Simulation summary

1. the coincidence interface of Ru(0001) with β-Si3N4(0001), matched at 25:3 surface cells, rotated by 30°, Si3N4 strained by 2.6% and 2.6%: r²SCAN+rVV10 (remark: not checked against measurements; an idealized interface) cleavage energy within the Ru, with the interfacial Ru layer remaining attached 5.89 J/m²
2. coincidence interface of Ru(0001) with N-terminated wurtzite AlN(000-1), coincidence-site match of 4:3 surface cells, θ = 30°, AlN strain 0.5%, 0.5%: r2SCAN (remark: not checked against measurements; an idealized interface; its electronic or magnetic state is unsure) cleavage energy within the Ru, with the interfacial Ru layer remaining attached 5.36 J/m²
3. coincidence interface of Ru(0001) with Si-terminated 3C-SiC(111), coincidence-site match of 4:3 surface cells, θ = 30°, SiC strain 1.4%, 1.4%: PBEsol (remark: not checked against measurements; an idealized interface; its electronic or magnetic state is unsure) cleavage energy within the Ru, with the interfacial Ru layer remaining attached 5.75 J/m²
4. coincidence interface of Ru(0001) with Ta-terminated WC-type TaN(0001), coincidence-site match of 16:13 surface cells, θ = 13.9°, TaN strain 2.2%, 2.2%: RPBE (remark: not checked against measurements; an idealized interface) cleavage energy within the Ru, with the interfacial Ru layer remaining attached 4.08 J/m²
5. coincidence interface of Ru(0001) with N-terminated TiN(111), coincidence-site match of 16:13 surface cells, θ = 13.9°, TiN strain 0.3%, 0.3%: RPBE (remark: not checked against measurements; an idealized interface; its electronic or magnetic state is unsure) cleavage energy within the Ru, with the interfacial Ru layer remaining attached 4.90 J/m²